First-principles data

r2SCAN meta-GGA run on Ta-Nb compound TaNb11 in Immm, (011) face, terminated by half a plane of Nb, with Nb, Nb, Nb, Nb, Nb and Ta beneath finished: γ_surf = 2.54 J m-2
r2SCAN+U run on La2NiO3F2 in Cccm, (131) face, OF-terminated, with F beneath finished: γ_surf = 0.82 J m-2
r2SCAN meta-GGA run on gadolinium scandium oxide (Gd3ScO) in Pm-3m, (110) face, terminated by half a plane of Gd, with GdScO beneath finished: γ_surf = 1.20 J m-2
r2SCAN+U run on MoSi2O6 in C2/c, (110) surface, ending in O over MoO finished: γ_surf = 1.00 J m-2
r2SCAN meta-GGA run on MnCN2 in R-3m, (01-12) face, N-terminated, with MnC beneath finished: γ_surf = 0.43 J m-2
r2SCAN meta-GGA run on Li6O(PO4)Br in F-43m, (110) face, terminated by 2 Li, with O beneath finished: γ_surf = 0.66 J m-2
r2SCAN meta-GGA run on SrSiO3 in P-1, (001) surface, ending in 2 O over O finished: γ_surf = 0.46 J m-2
r2SCAN meta-GGA run on rhodium copper germanide (Rh2CuGe) in Fm-3m, (100) face, terminated by half a plane of Rh, with CuGe beneath finished: γ_surf = 2.22 J m-2
r2SCAN+rVV10 run on Sn(SCN)F in Pnma, (011) face, S-terminated, with C beneath finished: γ_surf = 0.23 J m-2
r2SCAN meta-GGA run on Ba-In-Ga compound BaInGa in C2/m, (20-1) face, Ba-terminated, with Ga beneath finished: γ_surf = 0.49 J m-2
r2SCAN meta-GGA run on Ti4C3N in R-3m, (01-12) face, terminated by half a plane of CN, with 2 Ti beneath finished: γ_surf = 3.08 J m-2
r2SCAN meta-GGA run on calcium copper oxide (CaCu3O4) in Pm-3n, (100) face, terminated by half a plane of CaCu2, with CuO4 beneath finished: γ_surf = 1.41 J m-2